clean Ru(0001), reaction [C5H7O2]* + HfCp2Me2 → Me* + [C5H7O2]Hf(C5H5)2Me* (HfCp2Me2 = bis(cyclopentadienyl)dimethylhafnium) at a full inhibitor layer of acetylacetone (enol) (bound by Hacac → C5H7O2* + ½ H2; 2.5 per nm²), less one molecule per cell,, lateral cell area 1.57 nm², under 10 Pa of gas by transition-state theory on rev-vdW-DF2//r2SCAN+rVV10 (remark: not checked against measurements; from a constrained structure, not a true saddle; with estimated vibrations) => log10 of the rate constant from the adsorbed state in s⁻¹ at 250 °C 5.4
amorphous SiO2 with 4.1 OH per nm², reaction Mo(MeCp)(CO)2(NO) → Mo(MeCp)(CO)(NO)* + CO (Mo(MeCp)(CO)2(NO) = dicarbonyl(methylcyclopentadienyl)(nitrosyl)molybdenum) at a full inhibitor layer of acetic acid (bound by AcOH + OH* → C2H3O2* + H2O; 3.4 per nm²), 1.45 nm² cell, gas at 10 Pa by transition-state theory on rev-vdW-DF2//r2SCAN+rVV10 (remark: not checked against measurements; an unconfirmed saddle; one patch of a glass that a learned potential made; the slab has a lower form; with estimated vibrations) => log10 of the rate constant from the adsorbed state in s⁻¹ at 250 °C -7.3
germanium (100) surface, 2×1 dimer reconstruction, with one hydrogen atom on each dimer atom, reaction MoF6 → MoF5* + F*, lateral cell area 1.28 nm², under 10 Pa of gas by transition-state theory on rev-vdW-DF2//r2SCAN+rVV10 (remark: this method missed its lab check on sticking probabilities; a structure isn't fully relaxed; an electron probably moves on adsorption; its electronic state is in doubt; with estimated vibrations) => log10 of the rate constant from the adsorbed state in s⁻¹ at 250 °C -6.6
clean Cu(111), reaction [C4H7O2]* + Hf(NMe2)4 → NMe2* + [C4H7O2]Hf(NMe2)3* (Hf(NMe2)4 = tetrakis(dimethylamido)hafnium) at a full inhibitor layer of butanoic acid (bound by nPrCOOH → C4H7O2* + ½ H2; 6.1 per nm²), less one molecule per cell,, lateral cell area 1.48 nm², under 10 Pa of gas by transition-state theory on optB88-vdW//r2SCAN+rVV10 (remark: not checked against measurements; with estimated vibrations) => log10 of the rate constant from the adsorbed state in s⁻¹ at 250 °C -14.8